B2 Mg1 S4 (space group I4/m, No. 87) by DFT-PBEsol => elastic Debye temperature 426.7 K
O2 V1 (space group Fm-3m, No. 225) by DFT (r2SCAN) => elastic Debye temperature 694.5 K; vs experiment: O2 V1 (semiconducting (low-temperature), P21/c): Debye temperature 750 K (150 to 300 K, calorimetric, heat capacity)
Rb4IrS4 (space group C2/m) by DFT (r2SCAN) (remark: not the ground state) => elastic Debye temperature 163.4 K
Co1 Mo1 Rh1 (space group P2<sub>1</sub>/m, No. 11) by DFT-PBEsol => elastic Debye temperature 491.4 K